Simulation summary

[r2SCAN+rVV10] Ag7Bi8As9 (Pm), (001) surface: γ_surf = 0.5 J/m2
[r²SCAN] RbLa4As2Te3 (R-3m): bulk modulus B = 45 GPa
[r²SCAN] TiW2O6(001) (Pbcn): γ_surf = 1.0 J/m2
[r²SCAN] Nb2Cu (Fmmm): average volume per atom = 16 A^3/atom
[r²SCAN] FeCoAl2 (P4/mmm): largest atomic magnetic moment = 1.73 μ_B, saturation magnetization = 0.21 T, absolute spin polarisation at the Fermi level = 56 %
[r2SCAN+rVV10] CaMgMo6S8 (P-1): average volume per atom = 18 A^3/atom
[r²SCAN] Fe4Pt5 (I4/mmm), neutral Pt vacancy: vacancy-induced change in total magnetic moment = -1.91 μ_B
[r²SCAN] Na4B3C21 (Amm2): net spin moment = 0.0 μB/atom
[r2SCAN+rVV10] Ag2GeTeO6 (R3): crystallographic density Dx = 6.70 g/cm³, energy relative to competing phases = 1 meV per atom, cohesive energy = 4.08 eV atom⁻¹
[the study of adsorption in HSE06 (starting from r2SCAN's structures)] Ca3AlAs3(100) (Pnma): CO adsorption energy (HSE06) = -0.32 eV
[HSE] silica (C2): calculated band gap Eg = 7.6 eV [experiment: SiO2 (quartz, P3121): band gap 9.0 eV (approximate)]
[HSE] Na23Nb8O32 (P1): calculated band gap Eg = 2.4 eV